Formula; Space group; System; Method; Result
W3Mo4; Fmmm; -; revTPSS; density of states N(E) averaged over approximately EF ± 0.2 eV 0.553 states/eV per atom
rhombohedral AlInO3; No. 161; +1% biaxial strain parallel to (10-10); r²SCAN; computed direct band gap 2.822 eV
AlAs2B; -; two-dimensional crystal; LDA; average in-plane Young's modulus Y2D 75.69 N/m
orthorhombic CoFe2Ni; No. 47; +1% biaxial strain parallel to (100); PBEsol; "lattice parameter a 2.463 Å; b-axis lattice constant 3.512 Å; cell parameter along the c axis 5.045 Å; mass density 8.726 g/cm3; mean nearest-neighbour distance 2.463 Å; minimum first-shell coordination distance d_min of Ni 2.463 Å"